Simulation summary

- NpAuGa [P63/mmc]: DFT-r2SCAN electron occupation of the 4s subshell per gallium atom 1.2, Ga 4s-band center vs. EF (occupied states) -6.53 eV, electron occupation of the 4p subshell per gallium atom 2.3, Ga 4p-band center vs. EF (occupied states) -2.48 eV
- NaCu2AsS4 [I-42m]: r2SCAN+SOC spin-orbit-induced spin splitting in the valence band 10 meV, linear-in-k valence-band spin-splitting parameter 0.16 eV Å, conduction-band spin splitting 0.00 meV